{"formula": "2H-gallium(III) phosphide", "case": "cadmium substitutional on gallium (CdGa), 1-in-18 doping, with -0.75% equibiaxial strain parallel to (0001)", "xc": "PBEsol", "substitutional energy [eV]": 1.51}
{"formula": "ordered Ga0.5Al0.5As0.375Sb0.625", "sg": "P1", "case": "phosphorus substitutional on antimony (PSb) (site 5 of 5), on 1 of 10 sublattice sites", "xc": "PBE", "substitutional energy [eV]": -0.68}
{"formula": "TiSi3O8", "sg": "Immm", "case": "nitrogen substitutional on oxygen (NO) (site 2 of 3), on 1 of 24 sublattice sites", "xc": "SevenNet-l3i5+D3(BJ) (machine-learned potential)", "substitutional energy [eV]": 4.77}
{"formula": "spinel silicon nitride", "case": "aluminum substitutional on silicon (AlSi) (6-fold site), on 1 of 12 sublattice sites", "xc": "MACE-MPA-0+D3(BJ) (machine-learned potential)", "substitutional energy [eV]": -0.32}
{"formula": "ordered TaS0.5Se1.5", "sg": "P3m1", "case": "bromine substitutional on selenium (BrSe) (site 3 of 3), on 1 of 12 sublattice sites", "xc": "BLYP", "remark": "doubtful: it includes the strain energy of another functional's geometry", "substitutional energy [eV]": -0.42}
{"formula": "In2PSb", "sg": "P3m1", "case": "Te substituting for Sb, 1 in 9", "xc": "PBE", "remark": "doubtful", "substitutional energy [eV]": -0.23}
{"formula": "LiBi", "sg": "P4/mmm", "case": "Pb substituting for Bi, 1 in 16", "xc": "PET-OMat-S (machine-learned potential)", "substitutional energy [eV]": 0.11}
{"formula": "Ta4ZrC5", "sg": "I4/m", "case": "nitrogen substitutional on carbon (NC) (next to 4 Ta and 2 Zr), on 1 of 15 sublattice sites", "xc": "PBEsol", "substitutional energy [eV]": -1.45}
{"formula": "ordered MoSSe0.5Te0.5", "sg": "P3m1", "case": "nitrogen substitutional on selenium (NSe) (site 1 of 2), on 1 of 6 sublattice sites", "xc": "rVV10", "substitutional energy [eV]": 1.14}
{"formula": "PdAs2", "sg": "C2/c", "case": "Au substituting for Pd, 1 in 18", "xc": "LDA", "remark": "doubtful", "substitutional energy [eV]": 0.72}
{"formula": "Cd3ZnSe3Te", "sg": "P3m1", "case": "Sb substituting for Te, 1 in 4", "xc": "revPBE", "remark": "doubtful: it includes the strain energy of another functional's geometry", "substitutional energy [eV]": 1.64}
{"formula": "vanadium dioxide(R)", "case": "ruthenium substitutional on vanadium (Ru_V), on 1 of 8 sublattice sites", "xc": "PBEsol", "substitutional energy [eV]": 3.74}
{"formula": "ordered In0.5Ga0.5S0.25Se0.75", "sg": "P3m1", "case": "arsenic substitutional on sulfur (AsS), on 1 of 4 sublattice sites", "xc": "revPBE+D3", "remark": "doubtful: it includes the strain energy of another functional's geometry", "substitutional energy [eV]": 1.19}
{"formula": "Nb2CN", "sg": "R-3m", "case": "zirconium substitutional on niobium (ZrNb), on 1 of 14 sublattice sites", "xc": "r2SCAN", "substitutional energy [eV]": -1.23}
{"formula": "In2AlP3", "sg": "P3m1", "case": "As substituting for P (next to 4 In), 1 in 12", "xc": "PBE", "substitutional energy [eV]": 0.12}
{"formula": "Bi2La", "sg": "Cmce", "case": "zirconium substitutional on lanthanum (ZrLa), on 1 of 8 sublattice sites", "xc": "PBEsol", "substitutional energy [eV]": 1.74}
{"formula": "LiYCu4", "sg": "F-43m", "case": "Fe substituting for Cu, 1 in 16", "xc": "vdW-DF", "remark": "doubtful: it includes the strain energy of another functional's geometry", "substitutional energy [eV]": 0.77}
{"formula": "PdTeSe", "sg": "P3m1", "case": "Cl substituting for Se, 1 in 9", "xc": "PET-OMat-S (machine-learned potential)", "substitutional energy [eV]": -0.37}
{"formula": "Nb6As5P", "sg": "C2", "case": "germanium substitutional on arsenic (GeAs) (site 1 of 3), on 1 of 15 sublattice sites", "xc": "PBEsol", "substitutional energy [eV]": 0.90}
{"formula": "ordered Ge1.5Si1.5N4", "sg": "Imm2", "case": "antimony substitutional on germanium (SbGe) (6-fold site), on 1 of 6 sublattice sites", "xc": "r2SCAN", "remark": "doubtful: two programs disagree under PBEsol", "substitutional energy [eV]": 4.00}
{"formula": "YScN2", "sg": "P3m1", "case": "calcium substitutional on scandium (CaSc) (site 2 of 3), on 1 of 9 sublattice sites", "xc": "PBE", "substitutional energy [eV]": 2.87}
{"formula": "Hf5Si3N", "sg": "P6_3/mcm", "case": "titanium substitutional on hafnium (TiHf) (8-fold site), on 1 of 20 sublattice sites", "xc": "MACE-MPA-0 (machine-learned potential)", "substitutional energy [eV]": -0.21}
{"formula": "Be2CsBO3F2", "sg": "R32", "case": "silicon substitutional on boron (SiB), on 1 of 4 sublattice sites", "xc": "MACE-MPA-0 (machine-learned potential)", "remark": "doubtful", "substitutional energy [eV]": 1.94}
{"formula": "Cu2Ni", "sg": "Fm-3m", "case": "aluminum substitutional on nickel (AlNi), on 1 of 8 sublattice sites", "xc": "PBE", "remark": "doubtful: it includes the strain energy of another functional's geometry", "substitutional energy [eV]": -0.85}
{"formula": "ordered Mg0.5Zn0.5O", "sg": "P3m1", "case": "nickel substitutional on zinc (NiZn), on 1 of 9 sublattice sites", "xc": "PBEsol", "substitutional energy [eV]": 2.56}
{"formula": "PbSnSSe", "sg": "R3m", "case": "Sb substituting for Pb, 1 in 7", "xc": "PBEsol", "substitutional energy [eV]": 1.13}
{"formula": "calcium diazenide", "sg": "I4/mmm", "case": "tantalum substitutional on calcium (TaCa), on 1 of 8 sublattice sites", "xc": "PBEsol", "substitutional energy [eV]": 0.48}
{"formula": "AlSrSi", "sg": "P-6m2", "case": "cadmium substitutional on aluminum (CdAl), on 1 of 8 sublattice sites", "xc": "r2SCAN", "substitutional energy [eV]": 0.12}
{"formula": "In3NAsSb", "sg": "P3m1", "case": "Si substituting for As, 1 in 4", "xc": "r2SCAN", "remark": "doubtful: it includes the strain energy of another functional's geometry", "substitutional energy [eV]": 1.43}
{"formula": "θ-Ga2Cu", "case": "lithium substitutional on copper (LiCu), on 1 of 8 sublattice sites", "xc": "MACE-MPA-0 (machine-learned potential)", "substitutional energy [eV]": -0.34}
{"formula": "diplatinum silicide", "sg": "I4/mmm", "case": "iridium substitutional on platinum (IrPt), on 1 of 16 sublattice sites", "xc": "PBEsol", "substitutional energy [eV]": 0.14}
{"formula": "hexagonal mercury oxide", "case": "chlorine substitutional on oxygen (ClO), 1-in-12 doping, with -0.75% equibiaxial strain parallel to (0001)", "xc": "MACE-MPA-0+D3(BJ) (machine-learned potential)", "substitutional energy [eV]": 0.63}